Calculations on rhombohedral Al₄HfZrC₅ (R3m, no. 160) with GGA-PBEsol yield a ΔEf of -0.42 eV atom⁻¹.
Calculations on L12 ScPd3 (Pm-3m) with PET-OMat-S (machine-learned potential) yield a ΔEf of -0.85 eV atom⁻¹.
With GGA-PBEsol, we obtain for cubic Cd₄Te₃Se (P-43m, no. 215) a ΔEf of -0.41 eV atom⁻¹.
Calculations on Ge4STe3 (Pm) with rVV10 yield a ΔEf of -0.16 eV atom⁻¹.
With GGA-PBEsol, we obtain for trigonal SnGe₂ (P3m1, no. 156) a ΔEf of 0.05 eV atom⁻¹.
Calculations on monoclinic Ru₂CuAl₆ (C2/m, no. 12) with GGA-PBEsol yield a ΔEf of -0.47 eV atom⁻¹.
Calculations on orthorhombic WMo (Cmmm, no. 65) with SevenNet-l3i5 (machine-learned potential) yield a ΔEf of -0.04 eV atom⁻¹.
Calculations on orthorhombic Sc₂PdCdZn₂ (Amm2, no. 38) with PET-OMAD-S (machine-learned potential) yield a ΔEf of -0.48 eV atom⁻¹.